1. LiScSi2O6 in C2/c: HSE06 computed bandgap energy 7.11 eV
2. WSeTe in C2/m, No. 12: rev-vdW-DF2 (remark: doubtful: it includes the strain energy of another functional's geometry) E_f -0.29 eV atom⁻¹